Computed values

At the HSE06 level, Ba5Sb2OS (P4/mmm) shows a density of 4.947 g/cm3, an average nearest-neighbour interatomic distance of 3.059 angstrom, an a of 5.156 angstrom, a c-axis length of 12.35 angstrom and an average distance from the S site to its 2 nearest neighbors of 3.013 angstrom.
At the HISS level, WMnAl (I4mm) (remark: without LO-TO splitting) shows a top zone-centre optical mode of 375 1/cm.
At the PBEsol+DMFT level, the Ti-Co compound Ti2Co (I4/mcm, No. 140) shows a highest long-lived on-site d-electron moment in the paramagnetic (PM) phase of 0.180 μ_B, a maximum instantaneous local moment of a d shell of 1.651 μ_B and a quasi-particle mass in units of the bare band mass of 1.247.
At the r2SCAN level, Cs4PI (R-3m) shows a minimum optical phonon frequency ω_min at the Γ point (imaginary modes negative) of 23.99 1/cm.